First-principles data

When the (10-11) surface of Nb7Rh6 in R-3m (4.4 Å film) is calculated with LDA, the computed Eg is 0.00 eV.
When PbGe5Se6 in P-62m is calculated with HSE06, the computed Eg is 0.00 eV.
We ran LDA on SrPdGe3 in Fmm2, no. 42 and found that its computed Eg is 0.00 eV. Experimentally, SrPdGe3 (BaNiSn3 type, I4mm) has a band gap of 0 eV (a metal, no gap).
When a (0 1 0) slab of Ni3Sb2As2 in P21/c, no. 14 (9.5 Å film) is calculated with HSE06, the computed Eg is 0.00 eV.